DFT results

rhombohedral lanthanum chromite, temperature: 600
functional: Boltzmann equation in the hybrid HSE06
remark: without scattering by spins
HSE06-BTE ⟨κ_l⟩ at 600 K: 1.94 W/(m K)
lattice thermal conductivity along the least conductive direction at 600 K (BTE, HSE06): 1.80 W/(m K)
lattice thermal conductivity anisotropy ratio κ_max/κ_min at 600 K (BTE, HSE06): 1.23